DFT results

HfNiGe2Si2 (space group F222, no. 22) was studied in PW91, where its density of states within about 0.2 eV of the Fermi level equals 0.566 states/eV per atom.

MgSiSb2 (space group Pna21, no. 33) was studied in GGA-PBEsol, where its density equals 4.083 g/cm³, its mean distance to the nearest neighbour equals 2.629 Å, its lattice constant a equals 7.471 Å, its lattice constant b equals 8.957 Å, its lattice constant c equals 7.193 Å and its mean distance from the Sb site to its 2 nearest neighbours equals 2.585 Å.